{"formula": "Au2InBi3", "sg": "No. 38", "xc": "DFT-r2SCAN", "theoretical E_g [eV]": 0.0}